Calculated properties

amorphous In-Ga-Zn oxide (In:Ga:Zn = 1:2:1), Ga atom (neighbours O at 1.87, 1.88, 1.90 and 2.02 Å; nearest metal Zn at 2.83 Å; 1.85 Å from the defect) at an O vacancy with one H 3.7 Å away (charge 0; as H on metal; the missing O was bonded to 1 In and 2 Ga; the metals nearest to the vacant site are In at 1.7 Å, Ga at 1.8 Å, In at 2.7 Å, Ga at 2.8 Å and Ga at 3.2 Å) | HSE06 on r2SCAN geometries (remark: not checked against measurements; a learned potential made the glass; it may ionize in a larger cell; this method's Ga and In couplings were 30 to 70% too small in two measured radicals; the isotropic part lacks core polarization; this form is never the stable one in HSE06) | A_iso(⁶⁹Ga): 885 MHz | principal value of A(⁶⁹Ga) with the smallest magnitude: 853 MHz | ⁶⁹Ga HFC tensor principal value of intermediate magnitude: 857 MHz | largest-magnitude principal value of the ⁶⁹Ga hyperfine tensor: 944 MHz
clean AlAs(001)-c(4×4)β, reaction AsH3(g) → AsH2* + H* (dissociative adsorption) at the two atoms of one dimer (bare As and bare As), the dimer is the middle one of its block, 1.28 nm² cell | rev-vdW-DF2//r2SCAN+rVV10 (remark: r2SCAN+rVV10 missed its lab check on barriers) | activation energy from the adsorbed state: 1.53 eV | transition state energy ETS referenced to the non-interacting reactants: 1.29 eV | overall barrier Eb (biggest climb from any state to a downstream state in the energy diagram): 1.53 eV
bare rutile TiO2(110), ordered monolayer of the carboxylic acid C5H10O2 (R-COOH → RCOO* + H*, R = butyl, H* on a surface anion), 1-molecule cell, 2.61 molecules/nm² | rev-vdW-DF2 (remark: this kind of calculation missed its lab check; sensitive to the slab's thickness; such changes were mostly too negative) | vacuum level shift ΔE_vac on coating, excluding band bending: -1.40 eV
ZrSi2 in Cmcm, Co migration by the vacancy mechanism, on Zr's site, paired with a vacancy of Zr, axes c < a < b | PBEsol on r2SCAN geometries (remark: not checked against measurements) | impurity–vacancy binding energy (positive if attractive): 0.75 eV
fluorinated monoclinic HfO2(-111) with a surface F density of 18.3 × 10¹⁴ cm⁻², surface Hf atom (bonded to 7 O and F; 5.5 Å below the adsorbate-free surface's top heavy atom) beside intact adsorbed NMe3, adsorption density 0.76 nm⁻² | r2SCAN ΔSCF on r2SCAN+rVV10 geometries (remark: its lab check passed, but had no case like this; the surface is metastable, as it has a lower form; its calibration, in a metal, may not carry over; a bond of the surface opens; less sure for a transition metal in a compound) | binding energy Eb of the hafnium 4f7/2 level with respect to the vacuum level of the surface without adsorbates (calibrated to one measured line): 23.91 eV
SiH3Cl* → SiH2Cl* + H* step on NiSi(111) with Ni/Si termination and a dmap precoverage of 1.9 nm⁻², 1.54 nm² cell, dmap: 1-dimethylamino-2-propoxide | harmonic transition-state theory on r2SCAN+rVV10//rev-vdW-DF2 (remark: the same calculation in rev-vdW-DF2 missed its lab check on clean surfaces' barriers; the layer has a lower arrangement that the search missed) | log10 of the forward rate constant in s⁻¹ at 200 °C: 11.1 | log10 of the forward rate constant in s⁻¹ at 300 °C: 11.4 | log10 of the forward rate constant in s⁻¹ at 400 °C: 11.5 | base-10 logarithm of the reaction probability per incident gas molecule at 300 °C, if not blocked by the layer: 0.0
TaN in P-6m2, diffusion of interstitial Br, Br substitutional on a N site by kick-out in the ground state, highest saddle of [001] migration, Br coordinated by 3 N + 6 Ta | r2SCAN meta-GGA | vibrational quantum of Br for the lower of two modes orthogonal to the reaction coordinate (rigid host): 46 meV | energy ħω of the higher of the two Br modes transverse to the diffusion path (frozen lattice): 49 meV
non-crystalline GeS2, reaction Ge-S + H2S → Ge-SH + H-S of one molecule with one Ge-S bond, one site chosen for a low-lying TS, d(Ge–S) = 2.14 Å, ∠Ge–S–Ge = 100°, 3 S on the attacked Ge, 2 Ge on the leaving S | PBE0-D3(BJ) on r2SCAN+rVV10 geometries (remark: a learned potential made the glass) | computed Γ-point band gap of the cell before the molecule is introduced: 2.79 eV | computed Γ-point band gap of the supercell in the pre-reaction complex: 3.06 eV
second intermediate in the aqueous cleavage of the Si-Si bond of SiH3-SiH3 (a cluster model of silicon) by F⁻, 4 further explicit waters, etchant at 1 mol/L, associative path; at this point: with the bond broken and a new group on the center | ωB97M-V/SMD//B3LYP-D4 | IAO-derived charge of the silicon center: 1.06 e | IAO charge on the leaving Si: -0.30 e | Wiberg bond index of the newly formed Si–F bond: 0.54
the aqueous cleavage of the Sc-N bond of Sc(OH)F(H2O)-NHSc(OH)2(H2O) (a cluster model of ScN) by OH⁻, 3 further explicit waters, etchant at 1 mol/L, hydrolysis | ωB97M-V/C-PCM//B3LYP-D4 (remark: this method missed its lab check; includes the metal's uptake of water; the metal may hold too few waters; forms with a further bridge, which can be much lower, were left out) | Gibbs free energy of the reactant complex relative to the separated reactants at 25 °C: -125.9 kJ/mol | ΔG(TS) relative to separated reactants (Sc–N bond breaking, H transfer, 25 °C): -80.4 kJ/mol | Gibbs free energy change from the separated reactants to the product complex at 25 °C: -181.7 kJ/mol
dissociation of adsorbed Pt(PF3) into adsorbed Pt and adsorbed PF3 on Si-terminated PtSi(011) (axes b < a < c) precovered with 10.1 Si atoms/nm², 1.58 nm² surface supercell | rev-vdW-DF2 (remark: the saddle has no imaginary mode on a rigid slab) | TS Pt···P distance (bond cleavage): 3.82 Å | net Bader charge of the adsorbate at the transition state: -1.36 e | zero-point energy contribution to the forward activation barrier: -0.04 eV
MFM capacitor at V = 0 (film: Pca21 Hf0.5Zr0.5O2 (001), both electrodes: TiN (111) with Ti termination), 8 cation planes thick, ordered alloy, rock-salt TiN strained to fit the film, abrupt single-domain model, polarization counted from cubic fluorite, with 1/2 N added for each outermost cation at its top interface, at the bottom electrode | spin-polarized r2SCAN+rVV10 on geometries relaxed without spin (remark: the same calculation in r2SCAN+rVV10 missed its lab check; a band edge is near the Fermi level in r2SCAN+rVV10, so carriers may spill into the film; electrons in the film probably pin an interface's barrier; includes any change in the interface's bonding) | n-type SBH difference between polarization states (away from minus toward the electrode): 0.42 eV